First-principles data

| compound | symmetry | system | functional | result |
|---|---|---|---|---|
| TiWSe4 | P-6m2 | neutral V_Se defect (next to 3 Ti), 24-atom cell | DFT (PBEsol) | density of states within about 0.4 eV of the Fermi level 0.309 states/eV per atom |
| AlZr2N MAX phase | - | - | DFT (PBE) | density of states within about 0.4 eV of the Fermi level 0.377 states/eV per atom |
| ZrTaCN | R3m | neutral H interstitial, 28-atom cell | vdW-DF2 | density of states within about 0.4 eV of the Fermi level 0.306 states/eV per atom |
| 1T-TiSe2 | - | - | r²SCAN+rVV10 | density of states within about 0.4 eV of the Fermi level 0.236 states/eV per atom |
| Fe5B2Si | I4/mcm | Mn_Fe defect (4-fold site), 5% Mn | DFT-LDA | density of states within about 0.4 eV of the Fermi level 1.077 states/eV per atom; spin polarisation near the Fermi level -26.55 %; net spin moment of the cell 23.93 μB; largest spin moment on one atom 1.603 μB |
| Ti2TaVSi4 | Pmm2 | - | DFT (PBEsol) | density of states within about 0.4 eV of the Fermi level 0.575 states/eV per atom |
| Ti2CN | R-3m | O_N defect, 14.3% O | DFT (PBE) | density of states within about 0.4 eV of the Fermi level 0.337 states/eV per atom |
| BaPd2SbBi | Pmm2 | - | DFT (PBEsol) | density of states within about 0.4 eV of the Fermi level 0.522 states/eV per atom |